Task: estimate the r2SCAN+rVV10 result for a single Co adatom on Al(111) with Ir in a quarter of its top layer (remark: a lower site may have been missed; the added element's arrangement is assumed).
Answer: shortest adatom–Al bond length at the saddle point of the hop with the lowest activation energy 2.33 Å, zTS − z_top(clean) for the lowest-barrier hop 1.78 Å and abs(μ_spin) on the adatom (Hirshfeld, easiest-hop saddle) 1.79 μB